{"formula": "monoclinic HfO2(-111) hydroxylated to 2.3 bridged and 2.3 terminal OH groups/nm²", "case": "surface Hf atom (bonded to 6 O, and to O of the adsorbate; 1.6 Å below the adsorbate-free surface's top heavy atom; one of 2 alike) beside the adsorbed product of the step O-H* + MoO2Cl2 → O-MoO2Cl* + HCl, adsorption density 0.76 nm⁻²", "xc": "r²SCAN ΔSCF on r²SCAN+rVV10 geometries", "remark": "its lab check passed, but had no case like this; its calibration, in a metal, may not carry over; the product may have lower forms; less sure for a transition metal in a compound", "Hf 4f7/2 XPS binding energy referred to the vacuum level of the surface before adsorption and calibrated to a single measured peak [eV]": 21.49}